1. amorphous HfO2 with 6.7 OH per nm², reaction C8H18O3P* + H2O → OctPO3H2 + OH* at a full inhibitor layer of octylphosphonic acid (bound by OctPO3H2 + OH* → PC8H17O3* + H* + H2O; 5.0 per nm²), 1.19 nm² cell: rev-vdW-DF2//r²SCAN+rVV10 (remark: r2SCAN+rVV10 missed its lab check on layers' densities and losses; a higher saddle may lie on the way; an unconfirmed saddle; one patch of a glass that a learned potential made; other bonds change too; the top comes before the co-reactant splits) activation barrier relative to the adsorbed state 0.55 eV, transition-state energy relative to the separated reactants 0.35 eV
2. clean TiN(100), reaction Ru(EtCp)2 → C14H17Ru* + H* (by C-H scission, on the surface's metal atoms; Ru(EtCp)2 = bis(ethylcyclopentadienyl)ruthenium) at a full inhibitor layer of octylphosphonic acid (bound by OctPO3H2 → PC8H18O3* + ½ H2; 5.0 per nm²), less one molecule per cell,, simulation cell cross-section 1.78 nm²: optB88-vdW//r²SCAN+rVV10 (remark: not checked against measurements; a lower path may exist; from a constrained structure, not a true saddle; its electronic state is in doubt) activation barrier relative to the adsorbed state 3.55 eV